{"formula": "Y2Pt4Al3Ge", "sg": "P-4m2", "case": "neutral platinum-site vacancy (site 1 of 3), 30-atom cell, from the pure elements", "xc": "PET-MAD-S 1.6 (machine-learned potential)", "formation energy [eV]": 2.1}
{"formula": "ZrNi2Sn", "sg": "P63/mmc", "xc": "r²SCAN+rVV10", "remark": "doubtful: it includes the strain energy of another functional's geometry", "formation enthalpy [eV/atom]": -0.6}
{"formula": "TaAu5(110) slab", "sg": "C2/m", "case": "8.3 Å film", "xc": "DFT-HSE06", "theoretical band gap [eV]": 0.0}
{"formula": "Sc3VRu4", "sg": "P4/mmm", "case": "lanthanum replacing scandium (14-fold site), 1 in 12", "xc": "DFT-PBEsol", "electronic density of states near the Fermi level (within about 0.4 eV) [states/eV per atom]": 0.594}
{"formula": "Ti3Se4", "sg": "P63/m", "case": "germanium replacing titanium, 1 in 12", "xc": "DFT-HSE06", "remark": "doubtful: it includes the strain energy of another functional's geometry", "substitution energy E_sub [eV]": 3.4}
{"formula": "V3Mo3Sn2", "sg": "R32", "case": "neutral V vacancy, 32-atom cell", "xc": "DFT-PBEsol", "electronic density of states near the Fermi level (within about 0.4 eV) [states/eV per atom]": 0.711}
{"formula": "YAg2Al2", "sg": "P4/nmm", "case": "(110) surface, 6.4 Å film", "xc": "N12", "remark": "doubtful", "electronic density of states near the Fermi level (within about 0.2 eV) [states/eV per atom]": 0.672}
{"formula": "GdCr2Si2(100) slab", "sg": "I4/mmm", "case": "3.8 Å film", "xc": "DFT-r2SCAN", "remark": "doubtful", "spin polarisation near the Fermi level [%]": 78.92}
{"formula": "HfTiNbSn", "case": "(110) slab, about 12 Å thick", "xc": "DFT-r2SCAN", "electronic density of states near the Fermi level (within about 0.2 eV) [states/eV per atom]": 0.908}
{"formula": "Ge4Bi3InTe10", "sg": "Pm", "case": "neutral Ge vacancy (site 3 of 4), 36-atom cell", "xc": "DFT-r2SCAN", "remark": "doubtful: the average over energy may be far from the value at the Fermi level itself, and can even change the other way", "electronic density of states near the Fermi level (within about 0.4 eV) [states/eV per atom]": 0.270}
{"formula": "SiGe(010) slab", "sg": "Cm", "case": "5.9 Å film, hydrogen-capped", "xc": "DFT-PBEsol", "CBM depth below vacuum [eV]": 3.4}
{"formula": "wolframite-type gallium orthotantalate(010) slab", "case": "5.6 Å film", "xc": "SOGGA", "remark": "doubtful: it includes the strain energy of another functional's geometry", "surface energy per unit area [J m⁻²]": 0.7}
{"formula": "K2MgH4(001) slab", "sg": "I4/mmm", "case": "13.4 Å film", "xc": "DFT-r2SCAN", "CBM depth below vacuum [eV]": 0.4}
{"formula": "Rb4KF5(100) slab", "sg": "I4/m", "case": "8.8 Å film", "xc": "HISS", "valence band maximum below the vacuum level [eV]": 7.7}
{"formula": "SrMg3Ag2", "sg": "P6/mmm", "xc": "DFT-PBEsol", "electronic density of states near the Fermi level (within about 0.4 eV) [states/eV per atom]": 0.514}
{"formula": "In5Ga2AsSb6", "sg": "Cm", "xc": "PET-OMat-S (machine-learned potential)", "K0 [GPa]": 39}
{"formula": "HfZr4C4N(001) slab", "sg": "I4/mmm", "case": "11.6 Å film", "xc": "DFT-PBEsol", "surface energy per unit area [J m⁻²]": 1.9}
{"formula": "ThIrSi3(100) slab", "sg": "I4mm", "case": "8.5 Å film", "xc": "DFT-HSE06", "WF [eV]": 4.1}
{"formula": "La2RuZn3", "sg": "R-3m", "case": "neutral La-on-Ru antisite, 24-atom cell, from the pure elements", "xc": "BEEF-vdW", "remark": "doubtful: it includes the strain energy of another functional's geometry", "formation energy [eV]": 1.6}
{"formula": "V5CoPt4", "sg": "P4/mmm", "case": "(110) surface, 7.5 Å film", "xc": "DFT-r2SCAN", "surface energy per unit area [J m⁻²]": 2.8}
{"formula": "K2LiAgTiS4", "sg": "P1", "xc": "mBEEF", "remark": "doubtful: it includes the strain energy of another functional's geometry", "formation enthalpy [eV/atom]": -1.2}
{"formula": "Ca2Pd6Sn", "sg": "P-3", "case": "neutral palladium-site vacancy, 27-atom cell, from the pure elements", "xc": "SevenNet-l3i5 (machine-learned potential)", "formation energy [eV]": 1.0}
{"formula": "Ta2NbW5", "sg": "I4/mmm", "case": "(100) surface, 11.3 Å film", "xc": "rev-vdW-DF2", "WF [eV]": 5.0}
{"formula": "Ta4FeZn", "sg": "P4/mcc", "case": "neutral iron-site vacancy, 24-atom cell", "xc": "DFT-r2SCAN", "electronic density of states near the Fermi level (within about 0.4 eV) [states/eV per atom]": 0.982}